We ran PBE+D3(BJ) on a free-standing 2D crystal of ordered In2S1.5Te1.5 [Cm] (1 monolayer) and found that its mean nearest-neighbour (NN) spacing is 2.607 Å, its vertical distance between the top and bottom atoms is 7.205 Å, its length of lattice vector a is 4.016 Å and its length of lattice vector b is 7.023 Å.